| Compound | Space group | Theory | Result |
|---|---|---|---|
| Mo2Ru5GaB2 | P4/mbm | r2SCAN meta-GGA | bare plasma frequency ω_pl 3.21 eV; root-mean-square Fermi velocity 4.22 ×10⁵ m/s; ρλ 21.6 ×10⁻¹⁶ Ω m²; minimum plasma frequency 1.28 eV; ħω_p (max) 5.26 eV; ρλ product along the best axis 8.33 ×10⁻¹⁶ Ω m² |
| BiHgN | P-1 | r2SCAN+rVV10 | bare plasma frequency ω_pl 4.81 eV; root-mean-square Fermi velocity 12.3 ×10⁵ m/s; ρλ 27.8 ×10⁻¹⁶ Ω m²; ħω_p (max) 6.18 eV; ρλ product along the best axis 17.6 ×10⁻¹⁶ Ω m² |
| Y₃AuSe₂ | Immm, No. 71 | r2SCAN+rVV10 | bare plasma frequency ω_pl 3.14 eV; root-mean-square Fermi velocity 3.47 ×10⁵ m/s; ρλ 19.0 ×10⁻¹⁶ Ω m²; minimum plasma frequency 2.58 eV; ħω_p (max) 3.85 eV; ρλ product along the best axis 13.7 ×10⁻¹⁶ Ω m² |
| WTeSe | C2/m, No. 12 | r2SCAN+rVV10 | bare plasma frequency ω_pl 1.84 eV; root-mean-square Fermi velocity 3.63 ×10⁵ m/s; ρλ 56.3 ×10⁻¹⁶ Ω m²; minimum plasma frequency 1.01 eV; ħω_p (max) 2.41 eV; ρλ product along the best axis 36.4 ×10⁻¹⁶ Ω m² |
| CaAuGe₂ | Cmcm, No. 63 | r2SCAN meta-GGA | bare plasma frequency ω_pl 4.34 eV; root-mean-square Fermi velocity 7.45 ×10⁵ m/s; ρλ 20.7 ×10⁻¹⁶ Ω m²; minimum plasma frequency 2.01 eV; ħω_p (max) 5.77 eV; ρλ product along the best axis 11.9 ×10⁻¹⁶ Ω m² |
| Sr₂Pt₃Al₉ | Cmcm, No. 63 | r2SCAN meta-GGA | bare plasma frequency ω_pl 3.02 eV; root-mean-square Fermi velocity 6.18 ×10⁵ m/s; ρλ 35.2 ×10⁻¹⁶ Ω m²; minimum plasma frequency 2.03 eV; ħω_p (max) 3.48 eV; ρλ product along the best axis 27.0 ×10⁻¹⁶ Ω m² |
| Hf₄CO | P2₁/c, No. 14 | r2SCAN meta-GGA | bare plasma frequency ω_pl 2.92 eV; root-mean-square Fermi velocity 4.16 ×10⁵ m/s; ρλ 25.3 ×10⁻¹⁶ Ω m²; minimum plasma frequency 2.39 eV; ħω_p (max) 3.67 eV; ρλ product along the best axis 16.2 ×10⁻¹⁶ Ω m² |
| CaMg₃Rh | P2₁/m, No. 11 | r2SCAN meta-GGA | bare plasma frequency ω_pl 4.27 eV; root-mean-square Fermi velocity 5.95 ×10⁵ m/s; ρλ 17.1 ×10⁻¹⁶ Ω m²; minimum plasma frequency 3.81 eV; ħω_p (max) 4.89 eV; ρλ product along the best axis 13.4 ×10⁻¹⁶ Ω m² |
| CsCl-type PdIn | - | r2SCAN meta-GGA | bare plasma frequency ω_pl 7.99 eV; root-mean-square Fermi velocity 11.8 ×10⁵ m/s; ρλ 9.08 ×10⁻¹⁶ Ω m² |
| YbBe₂H₆ | P1̄, No. 2 | r2SCAN meta-GGA | bare plasma frequency ω_pl 0.39 eV; root-mean-square Fermi velocity 1.33 ×10⁵ m/s; ρλ 616 ×10⁻¹⁶ Ω m²; minimum plasma frequency 0.19 eV; ħω_p (max) 0.51 eV; ρλ product along the best axis 404 ×10⁻¹⁶ Ω m² |
| NaCuTiSeS2 | Cmcm | r2SCAN meta-GGA | bare plasma frequency ω_pl 0.83 eV; root-mean-square Fermi velocity 1.87 ×10⁵ m/s; ρλ 156 ×10⁻¹⁶ Ω m²; minimum plasma frequency 0.22 eV; ħω_p (max) 1.29 eV; ρλ product along the best axis 65.4 ×10⁻¹⁶ Ω m² |
| LaYScMg | F-43m | r2SCAN meta-GGA | bare plasma frequency ω_pl 2.74 eV; root-mean-square Fermi velocity 2.55 ×10⁵ m/s; ρλ 18.4 ×10⁻¹⁶ Ω m²; spin polarization P of the electric current -1 % |
| Mg₄GaSn₄ | I4/mmm, No. 139 | r2SCAN meta-GGA | bare plasma frequency ω_pl 6.33 eV; root-mean-square Fermi velocity 8.82 ×10⁵ m/s; ρλ 11.6 ×10⁻¹⁶ Ω m²; minimum plasma frequency 5.97 eV; ħω_p (max) 6.51 eV; ρλ product along the best axis 11.3 ×10⁻¹⁶ Ω m² |
| Y₂Pd₄ZnSi₃ | P4̄m2, No. 115 | r2SCAN meta-GGA | bare plasma frequency ω_pl 4.62 eV; root-mean-square Fermi velocity 5.59 ×10⁵ m/s; ρλ 13.3 ×10⁻¹⁶ Ω m²; minimum plasma frequency 3.66 eV; ħω_p (max) 5.04 eV; ρλ product along the best axis 11.0 ×10⁻¹⁶ Ω m² |
| Mg3Cu8Ge | R3m | r2SCAN meta-GGA | bare plasma frequency ω_pl 4.81 eV; root-mean-square Fermi velocity 5.98 ×10⁵ m/s; ρλ 13.7 ×10⁻¹⁶ Ω m²; minimum plasma frequency 4.65 eV; ħω_p (max) 5.13 eV; ρλ product along the best axis 12.4 ×10⁻¹⁶ Ω m² |
| Ga₂Al₂Sn | I4/mmm, No. 139 | r2SCAN meta-GGA | bare plasma frequency ω_pl 6.99 eV; root-mean-square Fermi velocity 11.3 ×10⁵ m/s; ρλ 11.9 ×10⁻¹⁶ Ω m²; minimum plasma frequency 5.92 eV; ħω_p (max) 7.47 eV; ρλ product along the best axis 10.6 ×10⁻¹⁶ Ω m² |
| famatinite Cu₃SbS₄ | I4̄2m, No. 121 | r2SCAN meta-GGA | bare plasma frequency ω_pl 1.00 eV; root-mean-square Fermi velocity 2.42 ×10⁵ m/s; ρλ 124 ×10⁻¹⁶ Ω m²; minimum plasma frequency 0.89 eV; ħω_p (max) 1.06 eV; ρλ product along the best axis 116 ×10⁻¹⁶ Ω m² |
| Ca2Fe2Si2C | C2/m | r2SCAN meta-GGA | bare plasma frequency ω_pl 2.81 eV; root-mean-square Fermi velocity 2.93 ×10⁵ m/s; ρλ 20.1 ×10⁻¹⁶ Ω m²; minimum plasma frequency 1.60 eV; ħω_p (max) 3.61 eV; ρλ product along the best axis 12.6 ×10⁻¹⁶ Ω m² |
| NaEu4S5 | I4/m | r2SCAN+rVV10 | bare plasma frequency ω_pl 0.84 eV; root-mean-square Fermi velocity 0.76 ×10⁵ m/s; ρλ 58.0 ×10⁻¹⁶ Ω m²; minimum plasma frequency 0.70 eV; ħω_p (max) 1.06 eV; ρλ product along the best axis 37.4 ×10⁻¹⁶ Ω m² |
| YMg₉Ag₃ | C2/m, No. 12 | r2SCAN meta-GGA | bare plasma frequency ω_pl 4.79 eV; root-mean-square Fermi velocity 5.93 ×10⁵ m/s; ρλ 14.0 ×10⁻¹⁶ Ω m²; minimum plasma frequency 4.62 eV; ħω_p (max) 5.03 eV; ρλ product along the best axis 13.4 ×10⁻¹⁶ Ω m² |
| Hf₂Cr₄Ge₃C₃ | C2/c, No. 15 | r2SCAN meta-GGA | bare plasma frequency ω_pl 2.28 eV; root-mean-square Fermi velocity 2.29 ×10⁵ m/s; ρλ 23.6 ×10⁻¹⁶ Ω m²; minimum plasma frequency 1.73 eV; ħω_p (max) 2.64 eV; ρλ product along the best axis 18.8 ×10⁻¹⁶ Ω m² |
| Ti3TaIn2 | P4/mmm | r2SCAN meta-GGA | bare plasma frequency ω_pl 2.77 eV; root-mean-square Fermi velocity 3.79 ×10⁵ m/s; ρλ 26.0 ×10⁻¹⁶ Ω m²; minimum plasma frequency 0.89 eV; ħω_p (max) 3.33 eV; ρλ product along the best axis 18.2 ×10⁻¹⁶ Ω m² |
| CaPdZn₂Ga | Imm2, No. 44 | r2SCAN meta-GGA | bare plasma frequency ω_pl 6.04 eV; root-mean-square Fermi velocity 7.95 ×10⁵ m/s; ρλ 11.4 ×10⁻¹⁶ Ω m²; minimum plasma frequency 5.47 eV; ħω_p (max) 6.46 eV; ρλ product along the best axis 9.95 ×10⁻¹⁶ Ω m² |
| Y₃RhIr₂Ga₂Sn | Amm2, No. 38 | r2SCAN meta-GGA | bare plasma frequency ω_pl 3.48 eV; root-mean-square Fermi velocity 4.14 ×10⁵ m/s; ρλ 18.1 ×10⁻¹⁶ Ω m²; minimum plasma frequency 2.57 eV; ħω_p (max) 4.77 eV; ρλ product along the best axis 10.0 ×10⁻¹⁶ Ω m² |